Computed values

1. low-density non-crystalline InGaZnO4 (mass density 4.75 g/cm³), Ga atom (neighbours O at 1.85, 1.87 and 1.89 Å; H at 1.63 Å; nearest metal Ga at 2.81 Å; 1.63 Å from the defect) at an O vacancy holding one H (charge +1; as H on metal; the missing O was bonded to 1 Ga and 2 Zn; nearest metals Ga at 1.8 Å, Zn at 2.1 Å, Zn at 2.8 Å, In at 3.1 Å and Ga at 3.7 Å): HSE06 on r²SCAN geometries (remark: such values missed their lab check; a learned potential made the glass; the sign means little, as η is near 1) C_Q(⁷¹Ga) 18.5 MHz, asymmetry parameter of the nuclear quadrupole interaction 0.92
2. single In atom on unsupported 1H-phase WSe2 monolayer with one W atom removed, binding site reached from above, in-plane periodic sheet, 80 atoms per cell excluding the adatom: r²SCAN+rVV10 highest occupied eigenvalue aligned to the electrostatic vacuum potential on the atom's side -4.87 eV, absolute LUMO level on the vacuum scale, atom side -4.49 eV